{"compound": "monoclinic MnCo4Pt", "space_group": "P2/m", "system": "uniaxial strain ∥ [100]: +4.5%", "method": "DFT-PBEsol", "maximum distance from Co to its first-shell neighbors [Å]": 2.630, "average strain perpendicular to the loading direction [%]": -1.117}
{"compound": "orthorhombic Hf3Pd4Si4", "space_group": "Immm", "method": "DFT-HSE06", "N(E) within ~0.4 eV of E_F [states/eV per atom]": 0.225}
{"compound": "trigonal Cd2Zn2S3Se", "space_group": "P3m1", "method": "PET-MAD-S 1.6 (machine-learned potential)", "single-crystal elastic constant C44 [GPa]": 18.74, "Poisson's ratio (Voigt–Reuss–Hill average)": 0.341, "isotropic aggregate V_P [km s⁻¹]": 4.388, "polycrystalline shear wave velocity [km s⁻¹]": 2.153, "Debye temperature derived from elastic moduli [K]": 252.4}
{"compound": "trigonal Co6PtGe4", "space_group": "P3m1", "system": "+3% biaxial strain in (0001), no Poisson relaxation", "method": "DFT-HSE06", "remark": "doubtful: this method may have relaxed the cell to another structure than the given one", "N(E) within ~0.4 eV of E_F [states/eV per atom]": 0.308, "spin polarisation in the vicinity of the Fermi level [%]": -15.15, "maximum local spin moment [μ_B]": 2.048, "strain energy [meV/atom]": 21.31, "⟨σ_∥⟩ (tension positive) [GPa]": 6.868}
{"compound": "orthorhombic Ti3NbSi2", "space_group": "Fmm2", "system": "constrained to the ZrTi3Si2 lattice", "method": "DFT-r2SCAN", "N(E) within ~0.2 eV of E_F [states/eV per atom]": 0.574}
{"compound": "orthorhombic Sr2CaBi2", "space_group": "Cmc21", "method": "DFT-HSE06", "theoretical E_g^dir [eV]": 0.765}
{"compound": "tetragonal CaAl2Te4", "space_group": "P-42m", "method": "DFT-HSE06", "compression modulus [GPa]": 28}
{"compound": "monoclinic Mo3WO12", "space_group": "Cm", "system": "(001) biaxial strain, ε = +3%", "method": "HSEsol", "theoretical E_g^dir [eV]": 3.382}
{"compound": "orthorhombic Fe3Co4Ni5", "space_group": "Pmm2", "method": "DFT-PBEsol", "N(E) within ~0.4 eV of E_F [states/eV per atom]": 0.916, "spin polarisation in the vicinity of the Fermi level [%]": -40.64, "maximum local spin moment [μ_B]": 2.686}
{"compound": "tetragonal GaAl4Sb2As3", "space_group": "I-4m2", "method": "DFT-PBEsol", "E_f [eV atom⁻¹]": -0.28}
{"compound": "orthorhombic MgSnPBi", "space_group": "I212121", "method": "DFT (LDA)", "remark": "doubtful: it includes the strain energy of another functional's geometry", "E_f [eV atom⁻¹]": -0.11}
{"compound": "orthorhombic Zr2I5Br", "space_group": "Amm2", "system": "constrained to the Zr2I5Cl lattice", "method": "r2SCAN+D3(BJ)", "Poisson's ratio (Voigt–Reuss–Hill average)": 0.219}
{"compound": "zincblende vanadium(II) sulfide", "method": "RPA@PBEsol", "remark": "doubtful: it includes the strain energy of another functional's geometry", "E_f [eV atom⁻¹]": -0.70, "experimental value": "VS (phase not stated): formation enthalpy -45 kcal/mol (298 K)"}
{"compound": "TiSSe", "space_group": "Pc", "method": "DFT-HSE06", "remark": "doubtful: it includes the strain energy of another functional's geometry", "total energy with respect to the I212121-ordered phase [meV/atom]": 0.380}
{"compound": "orthorhombic K2Mg2SbBi", "space_group": "Pmma", "method": "optPBE-vdW", "remark": "doubtful: it includes the strain energy of another functional's geometry", "total energy with respect to the P4mm-ordered phase [meV/atom]": -0.211}
{"compound": "trigonal Ga7AlSe5S3", "space_group": "P3m1", "system": "(0001) biaxial strain, ε = +0.75%", "method": "HSE06+D3", "cell parameter a [Å]": 3.720, "lattice parameter c [Å]": 32.41, "mass per unit volume [g/cm3]": 4.301, "mean nearest-neighbor separation [Å]": 2.416, "d_min(Al–first shell) [Å]": 2.432, "maximum distance from Al to its first-shell neighbors [Å]": 2.503}